DFT results

unsupported 6-cation-layer (111) slab cleaved from ferroelectric o-Hf0.5Zr0.5O2 (Pca21), polar axis c, Hf and Zr in alternate planes, with 1 × (OH⁻ added on the positive face and H⁺ added on the negative face), doped with 1 Si for Hf per 45 Å² cell, dopants in the outermost cation layer at the polarization's negative face by LDA on r2SCAN+rVV10 geometries (remark: not checked against measurements; includes a lasting rearrangement of the host) => Si solution energy E_sol (α-cristobalite as source, monoclinic HfO2 as by-product) 0.403 eV per Si
H-covered Ge(111), reaction H* + H* → H2(g) (recombinative desorption) at two neighbouring top atoms (Ge-H and Sn-H), 1.25 nm² cell by transition-state theory on RPBE//r2SCAN+rVV10 (remark: r2SCAN+rVV10 missed its lab check on barriers) => log10 k (k in s⁻¹) at 300 °C 2.9, log10 k (k in s⁻¹) at 400 °C 4.4, log10 k (k in s⁻¹) at 500 °C 5.5